Computed values

| Formula | Space group | Functional | Remark | Hole mass (harmonic mean over directions) [m_e] |
|---|---|---|---|---|
| Sc₂AlIn₃N₆ | Cm, monoclinic | rev-vdW-DF2 | doubtful | 1.018 |